{"compound": "the reaction Ru(chd)(CO)2* → Ru(CO)2* + chd* on Ru(10-15)", "system": "chd: 1,3-cyclohexadiene", "method": "harmonic transition-state theory on RPBE//rev-vdW-DF2", "remark": "the barrier may be far too high, as the path may not begin at the reactant's lowest pose", "log10 of the rate constant of the forward reaction in s⁻¹ at 200 °C": 7.6, "log10 of the rate constant of the forward reaction in s⁻¹ at 300 °C": 8.8, "log10 of the rate constant of the forward reaction in s⁻¹ at 400 °C": 9.6, "log10 kb (s⁻¹ per site, unit coverages) at 300 °C": 3.0}
{"compound": "the reaction SiCl3CH3* → CH3* + SiCl3* on Si-terminated NiSi2(111)", "method": "harmonic transition-state theory on r2SCAN+rVV10//rev-vdW-DF2", "remark": "the same calculation in rev-vdW-DF2 missed its lab check on barriers", "log10 of the rate constant of the forward reaction in s⁻¹ at 200 °C": -6.8, "log10 of the rate constant of the forward reaction in s⁻¹ at 300 °C": -3.3, "log10 of the rate constant of the forward reaction in s⁻¹ at 400 °C": -0.9, "log10 kb (s⁻¹ per site, unit coverages) at 300 °C": -11.2, "reactive sticking coefficient at 300 °C (log10)": -16.1}
{"compound": "Mo(NH3)F6* → MoF6* + NH3* on the Mo/N-terminated β-Mo2N(001) surface", "method": "harmonic transition-state theory on r2SCAN+rVV10//rev-vdW-DF2", "remark": "the same calculation in rev-vdW-DF2 missed its lab check on barriers; may include the slab's own magnetism", "log10 of the rate constant of the forward reaction in s⁻¹ at 200 °C": 2.8, "log10 of the rate constant of the forward reaction in s⁻¹ at 300 °C": 4.8, "log10 of the rate constant of the forward reaction in s⁻¹ at 400 °C": 6.3}
{"compound": "reaction MoH(Cp)* → MoH* + (Cp)* on Mo(110)", "method": "harmonic transition-state theory on optB88-vdW//rev-vdW-DF2", "remark": "the same calculation in rev-vdW-DF2 missed its lab check on barriers", "log10 of the rate constant of the forward reaction in s⁻¹ at 200 °C": 8.9, "log10 of the rate constant of the forward reaction in s⁻¹ at 300 °C": 9.6, "log10 of the rate constant of the forward reaction in s⁻¹ at 400 °C": 10.1, "log10 kb (s⁻¹ per site, unit coverages) at 300 °C": 11.3}
{"compound": "acetylacetone dissociation (Hacac* → acac* + H*) on Ir(111)", "system": "Hacac: acetylacetone (enol), acac: acetylacetonate", "method": "harmonic transition-state theory on r2SCAN+rVV10//rev-vdW-DF2", "remark": "the same calculation in rev-vdW-DF2 missed its lab check on barriers", "log10 of the rate constant of the forward reaction in s⁻¹ at 200 °C": 8.4, "log10 of the rate constant of the forward reaction in s⁻¹ at 300 °C": 9.2, "log10 of the rate constant of the forward reaction in s⁻¹ at 400 °C": 9.8, "log10 kb (s⁻¹ per site, unit coverages) at 300 °C": 7.0, "reactive sticking coefficient at 300 °C (log10)": 0.0}
{"compound": "the reaction CH3CHCH2N(CH3)CH3* → CH3CHCHN(CH3)CH3* + H* on Al-terminated θ-CuAl2(001)", "method": "harmonic transition-state theory on optB88-vdW//rev-vdW-DF2", "remark": "the same calculation in rev-vdW-DF2 missed its lab check on barriers", "log10 of the rate constant of the forward reaction in s⁻¹ at 200 °C": 1.2, "log10 of the rate constant of the forward reaction in s⁻¹ at 300 °C": 3.5, "log10 of the rate constant of the forward reaction in s⁻¹ at 400 °C": 5.2, "log10 kb (s⁻¹ per site, unit coverages) at 300 °C": 5.8}
{"compound": "CCOH(ads) → CCO(ads) + H(ads) on the Rh(211) surface", "method": "harmonic transition-state theory on rev-vdW-DF2", "remark": "this method missed its lab check on barriers", "log10 of the rate constant of the forward reaction in s⁻¹ at 200 °C": 3.6, "log10 of the rate constant of the forward reaction in s⁻¹ at 300 °C": 5.3, "log10 of the rate constant of the forward reaction in s⁻¹ at 400 °C": 6.5, "log10 kb (s⁻¹ per site, unit coverages) at 300 °C": 2.3}
{"compound": "the reaction SiI3OCH(CH3)2* → SiI2OCH(CH3)2* + I* on Si-terminated C54-TiSi2(111)", "method": "harmonic transition-state theory on RPBE//rev-vdW-DF2", "remark": "the reactant is unbound in this method, so this means little", "log10 of the rate constant of the forward reaction in s⁻¹ at 200 °C": 8.8, "log10 of the rate constant of the forward reaction in s⁻¹ at 300 °C": 9.5, "log10 of the rate constant of the forward reaction in s⁻¹ at 400 °C": 9.9}
{"compound": "CH2* → CH* + H* on the Si-terminated (10-11) surface of hexagonal MoSi2", "method": "harmonic transition-state theory on RPBE//rev-vdW-DF2", "log10 of the rate constant of the forward reaction in s⁻¹ at 200 °C": 4.1, "log10 of the rate constant of the forward reaction in s⁻¹ at 300 °C": 5.7, "log10 of the rate constant of the forward reaction in s⁻¹ at 400 °C": 6.8, "log10 kb (s⁻¹ per site, unit coverages) at 300 °C": 7.9}